Computed values

According to ωB97M-V//r2SCAN+rVV10, the reaction [C4H12NSi]* + Ru(chd)(CO)3 → [C4H12NSi]Ru(chd)(CO)2* + CO (Ru(chd)(CO)3 = tricarbonyl(1,3-cyclohexadiene)ruthenium) at a full inhibitor layer of bis(dimethylamino)dimethylsilane (bound by SiMe2(NMe2)2 + H* → SiC4H12N* + C2H7N; 2.1 per nm²), less one molecule per cell, on amorphous SiO2 film surface with an areal OH density of 4.1/nm² (supercell area of 1.45 nm²) (remark: not checked against measurements; an unconfirmed saddle; one patch of a glass that a learned potential made; the reference layer relaxed to a lower form; the slab has a lower form) has an energy of the transition state with respect to the separated reactants of 1.12 eV and a surface reaction barrier starting from the adsorbed state of 1.89 eV.